rev-vdW-DF2 run on reaction of adsorbed cyclo[CCH2CH2CHCHCH2CH2CH] with adsorbed O to adsorbed cyclo[CCCH2CH2CHCHCH2CH2] and OH on Ir(100) finished: r(C···H) of the scissile bond in the transition structure = 1.32 Å, transition-state H–O distance for the bond being formed = 1.32 Å, rigid-slab imaginary frequency at the first-order saddle point, given as a positive number = 1224 cm⁻¹, net Bader charge of the adsorbate at the transition state = -0.76 e, change in forward activation energy on including zero-point energy = -0.07 eV
DFT (PBEsol) run on WC (P-6m2), WC-type structure, in uniaxial strain normal to (10-10), lateral lattice held finished: tensile Cauchy stress σ at a strain of 1.2% = 8.53 GPa, tensile Cauchy stress σ at a strain of 3% = 20.3 GPa, tensile Cauchy stress σ at a strain of 6% = 37.1 GPa, tensile Cauchy stress σ at a strain of 9% = 50.9 GPa, tensile Cauchy stress σ at a strain of 12% = 61.8 GPa, tensile Cauchy stress σ at a strain of 15% = 69.5 GPa
HSE06//r²SCAN+rVV10 run on initially bare Ge(100), with buckled dimers (p(2×2)), after adsorbing 3.1 I per nm², removal of one surface atom as GeI2(g), 1.28 nm² cell (remark: not checked against measurements; an upper bound) finished: removal energy at the easiest site found, with any ligands taken from the surface = 3.52 eV
TASK run on interstitial Fe near the Si(001)/Si4O5N2 interface, 0.2 Å into the Si from interface 2, bonded to 1 N + 4 Si at charge +2, bonded to 1 N + 5 Si at charge -1 (remark: one site in one model; includes a wider rearrangement of the stack; not converged with the cell's size) finished: effective Hubbard correlation energy U of the defect at charge +1 = 1.90 eV, effective Hubbard correlation energy U of the defect at charge 0 = 0.56 eV
r²SCAN+rVV10 run on α-AlF3(01-12) at its sixfold site, reaction Al(dmae)* + 2 F* → Al vacancy + AlF2(dmae)(g) (dmae = 2-dimethylaminoethoxide) at a top Al atom (originally bonded to 6 F), 1.92 nm² cell (remark: not checked against measurements) finished: energy required for desorption of the etch product = 5.79 eV
rev-vdW-DF2 run on the reaction CH3C(CH2)CH3* → CH3C(CH)CH3* + H* on Al/Ru-terminated RuAl(110) (remark: this method missed its lab check) finished: activation energy from the adsorbed reactant = 0.30 eV, apparent activation energy relative to the gas-phase reactant = -0.98 eV
r²SCAN with HSE06 band edges run on rhombohedral BaTiO3 (R3m), Mo on Ti's site (remark: a charge may not be stable) finished: ZPL for capture of a valence-band hole (initial charge state +1) = 2.71 eV, reorganization energy for hole capture by the q = +1 defect = 0.90 eV, average vibrational quantum for hole capture by a center of charge +1 = 75 meV, lower bound on the Huang–Rhys factor S for hole capture in charge state +1 = 12.0, classical activation barrier to radiationless hole capture at a centre of charge +1 = 0.92 eV, spectral width of the emission at T = 300 K (h⁺ capture, initial q = +1) = 0.64 eV
RPBE on rescaled r²SCAN geometries run on Ni2Al3 (P-3m1), self-supporting film (orientation (11-20), thickness 1.2 nm), 6 atomic layers, 300 K, current along [1-100] (remark: not checked against measurements) finished: width-normalised ballistic conductance for a chemical potential shift of -0.2 eV = 9.52 G₀/nm, width-normalised ballistic conductance for a chemical potential shift of -0.1 eV = 8.64 G₀/nm, width-normalised ballistic conductance for a chemical potential shift of +0.1 eV = 8.91 G₀/nm, width-normalised ballistic conductance for a chemical potential shift of +0.2 eV = 9.28 G₀/nm
r²SCAN+rVV10 run on a shorted capacitor of wurtzite GaN (0001) between NiO2-ended LaNiO3(001) electrodes, 8 cation planes thick, cubic perovskite LaNiO3 strained to fit the film, single domain (remark: not checked against measurements; an electrode reconstructed; an interface reacted; sensitive to spin) finished: internal electric field along the film normal (positive along the polarization) = -0.4 MV/cm
r²SCAN+rVV10 run on amorphous Si30B8O72 (borosilicate glass, 4 B : 15 Si), reaction B-O + HCl → B-Cl + H-O of one molecule with one B-O bond, at one 1.36 Å bond picked as typical, with the attacked B bonded to 3 O, and the leaving O to 1 B and 1 Si at an angle of 143° to the bond, before the molecule comes (remark: the glass is a bond-switching model) finished: Bader effective charge of the B being attacked = 2.43 e, atoms-in-molecules (AIM) net charge of the leaving oxygen = -1.63 e
optB86b-vdW on r²SCAN geometries run on NbSi2 (P6222), rhodium diffusing by the vacancy mechanism, on Nb's site, paired with a vacancy of Nb (remark: not checked against measurements; an upper bound; activation energies built on it missed their lab check) finished: migration barrier Em (∥ [001]) = 4.73 eV, upper bound on the migration barrier for three-dimensional diffusion = 4.89 eV, peak energy of the highest impurity–vacancy exchange step, measured from the most strongly bound impurity–vacancy pair = 3.79 eV
DD-RSH-CAM run on ferroelectric LiNbO3, point defect Ar_i (remark: the carriers may be the host's own; a lower state may be missing; a less sure level; the guest may have taken a host atom's site; this method missed its lab check) finished: (4+/3+) thermodynamic transition level above the valence band edge = 2.11 eV, (4+/3+) thermodynamic transition level below the conduction band edge = 4.08 eV, (3+/2+) thermodynamic transition level above the valence band edge = 2.42 eV, (3+/2+) thermodynamic transition level below the conduction band edge = 3.77 eV, (2+/0) thermodynamic transition level above the valence band edge = 2.72 eV, (2+/0) thermodynamic transition level below the conduction band edge = 3.47 eV
r²SCAN on HSE06 geometries run on m-ZrO2, point defect Au_Zr, charge -2, spin 1/2, about C1 symmetry, nucleus: O with 2 Zr at 1.98 to 2.12 Å and 1 Au at 2.06 Å, 2.06 Å from the atom with the most spin finished: e²qQ/h for ¹⁷O = -4.15 MHz, Voronoi spin population of the atom = 0.092 electrons
hybrid DFT (HSE06) run on theta-Al2O3 (C2/m), N on O's site next to a vacancy of Al, charge +3, spin 1/2, on the Al site with 4 O at a mean 1.77 Å and the O site with 3 Al at a mean 1.83 Å, about Cs symmetry, nucleus: O with 1 N at 1.32 Å and 1 Al at 1.89 Å, 1.32 Å from the atom with the most spin, mean of 2 alike finished: PAW-sphere p spin population of the atom = 0.129 electrons
r²SCAN+rVV10 run on GaN(10-10), initially unterminated, after 4.1 N/nm² were exchanged for 3 Br each, 0.99 nm² cell (remark: a rebuilt layer, which a real surface needn't reach) finished: mean q_Bader(Ga) before modification, lifted surface Ga bonded to 4 added Br atoms = 1.62 e, average Bader atomic charge after the modification, for lifted surface Ga bonded to 4 of the added Br = 1.44 e
DFT (r2SCAN) run on fluorinated (-111)-oriented surface of monoclinic-phase HfO2 with fluorine at 18.3 atoms per square nanometre, recoil ejection of O from the surface, kick along the outward normal to the O atom, which has 3 O-Hf bonds to the surface and lies 1.84 Å below the highest atom, 1.31 nm² cell at 0 K finished: mean length of its O-Hf bonds to the surface before the kick = 2.04 Å, net Bader charge of the kicked oxygen atom prior to recoil = -1.24 e, avg. Bader charge (bonded Hf neighbors, pre-kick) = 2.72 e